PBEsol gives tetragonal TiTa2Si2 in P4/mbm (remark: without LO-TO splitting) an ω_max(Γ) of 497 cm-1.